* CrNi3Rh2 (C2/m, monoclinic): DFT (r2SCAN) total magnetic moment per atom 0.50 μ_B/atom
* BiMnO3 (C2/c): hybrid DFT (HSE06) total magnetic moment per atom 0.80 μ_B/atom [experiment: saturation moment per atom = 0.72 μB (monoclinic perovskite)]